DFT results

Task: estimate the PET-OMat-S (machine-learned potential) result for orthorhombic HfTi2Ru3Al6 (space group Imm2).
Answer: lowest optical phonon at the zone centre (negative if imaginary) 67.14 cm⁻¹

Task: estimate the r²SCAN result for K2BaMo2O8 (space group R-3m) (+2% uniaxial strain along [1-100]).
Answer: lowest optical phonon at the zone centre (negative if imaginary) -32.10 cm⁻¹, mean electronic relative permittivity 2.924 and long-wavelength refractive index (mean over directions) 1.710

Q: What does r²SCAN give for monoclinic La2Al2TeSe3 (space group Pm)?
A: The lowest optical phonon at the zone centre (negative if imaginary) is 77.52 cm⁻¹.

Q: What does r²SCAN give for orthorhombic KNa2ZnH5 (space group Immm) (-1% (001) biaxial strain)?
A: The lowest optical phonon at the zone centre (negative if imaginary) is 83.64 cm⁻¹, the mean electronic relative permittivity is 3.828 and the long-wavelength refractive index (mean over directions) is 1.956.

Task: estimate the r²SCAN result for monoclinic FrAlS2 (space group C2/c) (constrained to the FrGaS2 lattice).
Answer: lowest optical phonon at the zone centre (negative if imaginary) 29.38 cm⁻¹, mean electronic relative permittivity 3.325 and long-wavelength refractive index (mean over directions) 1.824

Task: estimate the SevenNet-l3i5+D3(BJ) (machine-learned potential) result for monoclinic AlSeI (space group C2/m).
Answer: lowest optical phonon at the zone centre (negative if imaginary) 33.07 cm⁻¹

Q: What does r²SCAN give for In3GaP2Sb2 (space group Cm)?
A: The lowest optical phonon at the zone centre (negative if imaginary) is 36.49 cm⁻¹.

Q: What does PET-OMat-S (machine-learned potential) give for orthorhombic ZrV2CN2 (space group Imm2)?
A: The lowest optical phonon at the zone centre (negative if imaginary) is 107.2 cm⁻¹.

Task: estimate the PBEsol result for tetragonal LiAgGa2S4 (space group I-42m) (+2.4% (001) biaxial strain).
Answer: lowest optical phonon at the zone centre (negative if imaginary) 60.55 cm⁻¹

Q: What does PBEsol give for chalcopyrite CuGaTe2 (+3% uniaxial deformation along [110], cell otherwise fixed)?
A: The lowest optical phonon at the zone centre (negative if imaginary) is 57.82 cm⁻¹.

Q: What does PBEsol give for In4GaPAs4 (space group Imm2) (-1.6% uniaxial strain along [010])?
A: The lowest optical phonon at the zone centre (negative if imaginary) is 41.81 cm⁻¹.

Q: What does PBEsol give for orthorhombic InAlPSb (space group Pmm2) (constrained to the InGaPSb lattice)?
A: The lowest optical phonon at the zone centre (negative if imaginary) is 30.12 cm⁻¹.

Task: estimate the PET-OMat-S (machine-learned potential) result for orthorhombic TaMo5 (space group Cmmm) (at a pressure of 5 GPa).
Answer: lowest optical phonon at the zone centre (negative if imaginary) 158.2 cm⁻¹

Task: estimate the r²SCAN result for orthorhombic Mg2HgZnTe4 (space group Pmm2) (+0.8% (100) biaxial strain).
Answer: lowest optical phonon at the zone centre (negative if imaginary) 26.82 cm⁻¹, mean electronic relative permittivity 7.074 and long-wavelength refractive index (mean over directions) 2.660

Q: What does PET-OMAD-S+D3(BJ) (machine-learned potential) give for orthorhombic K4Cu4SeS3 (space group Imm2)?
A: The lowest optical phonon at the zone centre (negative if imaginary) is 67.62 cm⁻¹.

Task: estimate the r²SCAN result for tetragonal LaAu2Ge2 (space group I4/mmm).
Answer: lowest optical phonon at the zone centre (negative if imaginary) 15.46 cm⁻¹